Computed values

When gaseous AlCl2(hmds) (name: (bis(trimethylsilyl)amido)dichloroaluminium) is calculated with binary-encounter-Bethe (BEB) theory on Hartree-Fock orbitals with an ωB97M-V threshold (remark: not checked against measurements), the electron-impact ionization rate constant (Maxwellian EEDF, Te = 2 eV) is 5.1e-16 m³/s, the electron-impact ionization rate constant (Maxwellian EEDF, Te = 3 eV) is 4.9e-15 m³/s, the electron-impact ionization rate constant (Maxwellian EEDF, Te = 5 eV) is 3.7e-14 m³/s and the electron-impact ionization rate constant (Maxwellian EEDF, Te = 10 eV) is 2.1e-13 m³/s.

We ran binary-encounter-Bethe (BEB) theory on G0W0 levels//ωB97X-D3(BJ) on gaseous SiMe3F (name: fluorotrimethylsilane) (remark: not checked against measurements) and found that its electron-impact ionization rate constant (Maxwellian EEDF, Te = 2 eV) is 1.6e-16 m³/s, its electron-impact ionization rate constant (Maxwellian EEDF, Te = 3 eV) is 1.7e-15 m³/s, its electron-impact ionization rate constant (Maxwellian EEDF, Te = 5 eV) is 1.4e-14 m³/s and its electron-impact ionization rate constant (Maxwellian EEDF, Te = 10 eV) is 8.2e-14 m³/s.

We ran binary-encounter-Bethe (BEB) theory on Hartree-Fock orbitals with an ωB97M-V threshold on gaseous CuO2 (name: copper dioxide) (remark: not checked against measurements; its ionization threshold is unsure; a ground state's spin is unsure) and found that its electron-impact ionization rate constant (Maxwellian EEDF, Te = 2 eV) is 4.6e-17 m³/s, its electron-impact ionization rate constant (Maxwellian EEDF, Te = 3 eV) is 4.9e-16 m³/s and its electron-impact ionization rate constant (Maxwellian EEDF, Te = 5 eV) is 4.1e-15 m³/s.

We ran binary-encounter-Bethe (BEB) theory on G0W0 levels//ωB97X-D3(BJ) on gaseous SOCl (name: chlorooxosulfur) (remark: not checked against measurements) and found that its electron-impact ionization rate constant (Maxwellian EEDF, Te = 2 eV) is 1.3e-16 m³/s, its electron-impact ionization rate constant (Maxwellian EEDF, Te = 3 eV) is 1.2e-15 m³/s, its electron-impact ionization rate constant (Maxwellian EEDF, Te = 5 eV) is 9e-15 m³/s and its electron-impact ionization rate constant (Maxwellian EEDF, Te = 10 eV) is 5.1e-14 m³/s.

When gaseous RhCp(CO)(PH3) (name: carbonyl(cyclopentadienyl)(phosphine)rhodium) is calculated with binary-encounter-Bethe (BEB) theory on G0W0 levels//ωB97X-D3(BJ) (remark: not checked against measurements), the electron-impact ionization rate constant (Maxwellian EEDF, Te = 2 eV) is 1.7e-15 m³/s, the electron-impact ionization rate constant (Maxwellian EEDF, Te = 3 eV) is 9.6e-15 m³/s, the electron-impact ionization rate constant (Maxwellian EEDF, Te = 5 eV) is 4.8e-14 m³/s and the electron-impact ionization rate constant (Maxwellian EEDF, Te = 10 eV) is 2.1e-13 m³/s.

When gaseous Mo(CO)5(CNMe) (name: pentacarbonyl(methyl isocyanide)molybdenum) is calculated with binary-encounter-Bethe (BEB) theory on G0W0 levels//ωB97X-D3(BJ) (remark: not checked against measurements), the electron-impact ionization rate constant (Maxwellian EEDF, Te = 2 eV) is 1.5e-15 m³/s, the electron-impact ionization rate constant (Maxwellian EEDF, Te = 3 eV) is 8.1e-15 m³/s, the electron-impact ionization rate constant (Maxwellian EEDF, Te = 5 eV) is 4.1e-14 m³/s and the electron-impact ionization rate constant (Maxwellian EEDF, Te = 10 eV) is 1.9e-13 m³/s.

When gaseous SnMe2(NH2)2 (name: diamidodimethyltin) is calculated with binary-encounter-Bethe (BEB) theory on G0W0 levels//ωB97X-D3(BJ) (remark: not checked against measurements), the electron-impact ionization rate constant (Maxwellian EEDF, Te = 2 eV) is 4.9e-16 m³/s, the electron-impact ionization rate constant (Maxwellian EEDF, Te = 3 eV) is 3.8e-15 m³/s, the electron-impact ionization rate constant (Maxwellian EEDF, Te = 5 eV) is 2.4e-14 m³/s and the electron-impact ionization rate constant (Maxwellian EEDF, Te = 10 eV) is 1.2e-13 m³/s.

We ran binary-encounter-Bethe (BEB) theory on G0W0 levels//ωB97X-D3(BJ) on gaseous Zn(tBu) (name: (tert-butyl)zinc) (remark: not checked against measurements) and found that its electron-impact ionization rate constant (Maxwellian EEDF, Te = 2 eV) is 9.1e-16 m³/s, its electron-impact ionization rate constant (Maxwellian EEDF, Te = 3 eV) is 5e-15 m³/s, its electron-impact ionization rate constant (Maxwellian EEDF, Te = 5 eV) is 2.5e-14 m³/s and its electron-impact ionization rate constant (Maxwellian EEDF, Te = 10 eV) is 1.2e-13 m³/s.